Computed values

## MgReS₄ (Cmmm)
TPSS results
magnetic moment: 0.14 Bohr magnetons per atom

## CuIn₂BiSe₂ (I4̄m2)
r2SCAN results
incompressibility: 49 GPa

## Ti₃Cr₅ (Cmmm)
MGGAC results
theoretical E_gap: 0.00 eV

## InSnSb (I4mm), fixed InSnBi cell
HSE06 results
theoretical E_gap: 0.00 eV

## Mn₄GaZn (Cmmm)
SevenNet-l3i5 (machine-learned potential) results
formation energy per atom: -0.04 eV per atom

## SnSi₂ (Imma)
PBEsol results
theoretical E_gap: 0.00 eV

## CaPdIn6 (P4/mmm)
PBEsol+DMFT results
largest local d moment surviving at long times in the paramagnet: 0.004 Bohr magnetons
maximum equal-time d-shell moment: 0.688 Bohr magnetons
mass enhancement m*/m: 1.002

## ZrN (P-62m)
SCAN results
remark: doubtful: it includes the strain energy of another functional's geometry
formation energy per atom: -1.69 eV per atom
observed: ZrN (Fm-3m): formation enthalpy = -365.3 kJ/mol (298.15 K)

## LuAu2 (P6/mmm), +3.6% uniaxial strain along [0001]
PBEsol results
DOS near E_F (about ±0.2 eV): 0.591 states/eV per atom
average Fermi velocity: 5.991 10⁵ m/s
uniaxial tensile stress (negative in compression): 3.678 GPa

## CuBeSe2 (I-42d), -0.5% uniaxial strain along [110]
r2SCAN results
average lateral strain: 0.176 %

## SrCaPd₂O₆ (Amm2), under uniaxial strain of -2.4% in the [010] direction
LDA results
remark: doubtful
m_e*: 1.51 mₑ

## Ca₂Se₃ (P1̄), fixed Ba₂Se₃ cell
PBEsol results
mean nearest-neighbour distance: 2.857 Å
Ca-site bond length averaged over the 9 nearest neighbours: 3.394 Å

## Ni₃Ge₄ (R3̄m)
SCAN results
DOS near E_F (about ±0.2 eV): 0.337 states/eV per atom

## SnPt₄S₁₀ (C2/m)
rev-vdW-DF2 results
m_e*: 0.41 mₑ

## Ag₅Au₂ (I4/mmm), (100) plane strained biaxially by -1%
HISS results
remark: doubtful: the k-mesh, or the interpolation on it, may be too coarse
DOS near E_F (about ±0.2 eV): 0.182 states/eV per atom

## TiAgCoCu (Pmmm)
MACE-MPA-0 (machine-learned potential) results
remark: doubtful: it relaxed to a cell whose proportions differ from the given one's by over 8%; without LO-TO splitting
highest Γ-point phonon frequency: 241 cm-1

## Ti3Mo2Ru5 (P4/mmm)
OFR2 results
DOS near E_F (about ±0.2 eV): 0.698 states/eV per atom

## WHfS₄ (P6̄m2), fixed WMoS₄ cell
r²SCAN+D3(BJ) results
DOS near E_F (about ±0.2 eV): 0.141 states/eV per atom

## MoNbCN (C2/m)
MACE-MPA-0 (machine-learned potential) results
lowest zone-center optical phonon frequency (negative if imaginary): -59.29 cm-1

## BiSb₃P₄Te₄ (P1)
r²SCAN+D3(BJ) results
remark: doubtful
m_e*: 0.44 mₑ

## CoNiSi (P6₃/mmc)
MACE-MPA-0 (machine-learned potential) results
formation energy per atom: -0.45 eV per atom

## GaB₄As₃PSb (P1)
r2SCAN results
theoretical E_gap: 1.11 eV

## CuAl8 (I4/mmm)
r2SCAN results
crystal density: 3.356 g/cm^3
mean nearest-neighbour distance: 2.743 Å
unit-cell parameter a: 8.380 Å
lattice constant c: 3.937 Å
Cu-site bond length averaged over the 12 nearest neighbours: 2.756 Å

## GaAl₄P₄As (R3m)
mTASK results
harmonic mean of the directional hole effective masses: 0.387 mₑ

## NiZn₂Al (P6₃/mmc)
PET-OMat-S (machine-learned potential) results
cell volume per atom: 14.0 Å3/atom

## AlSeCl (Pmmn)
LDA results
theoretical E_gap: 1.16 eV

## ScPb₂TaO₆ (P2₁/c)
B1WC results
remark: doubtful: it includes the strain energy of another functional's geometry
ΔE relative to Fm3̄m: -21.06 meV atom⁻¹

## C2I4O2Pt2 (C2/c), at 6 GPa
r²SCAN+D3(BJ) results
cell volume per atom: 22.3 Å3/atom

## CrTiNbN₃ (P3m1), (101̄0) plane strained biaxially by +2.25%
PBEsol results
lattice constant c: 7.395 Å
crystal density: 6.708 g/cm^3
mean nearest-neighbour distance: 2.084 Å
shortest center-to-vertex distance in the N coordination polyhedron: 2.045 Å
longest N–X distance (X = first-shell neighbor): 2.215 Å
strain perpendicular to the (101̄0) plane: -1.630 %

## Sb4N6Se (Pnnm)
SevenNet-0 (machine-learned potential) results
formation energy per atom: 0.82 eV per atom

## Gd2Rh3Al (R-3m), at 5 GPa
HSE06 results
magnetic moment: 2.37 Bohr magnetons per atom

## Rb₂PbTe₂ (Ibam), (001) plane strained biaxially by -0.75%
HSE06 results
unit-cell parameter a: 8.417 Å
unit cell dimension b: 14.60 Å
lattice constant c: 7.709 Å
crystal density: 4.441 g/cm^3
mean nearest-neighbour distance: 3.342 Å
shortest center-to-vertex distance in the Te coordination polyhedron: 3.145 Å